DFT results

1. Mg3RuZn8 [P3m1]: HSE06 density of states within about 0.4 eV of the Fermi level 0.208 states/eV per atom
2. Ba2Rh3IrSn4 [P-4m2], neutral Ir interstitial, 30-atom cell: rev-vdW-DF2 density of states within about 0.4 eV of the Fermi level 0.621 states/eV per atom
3. Ge₇C [Pmm2, No. 25]: r²SCAN+rVV10 density of states within about 0.4 eV of the Fermi level 0.064 states/eV per atom
4. ordered Ge₁.₇₅Si₀.₂₅C [P3m1, No. 156], neutral Si antisite on the Ge site (site 5 of 7), 36-atom host supercell: PBEsol density of states within about 0.4 eV of the Fermi level 0.242 states/eV per atom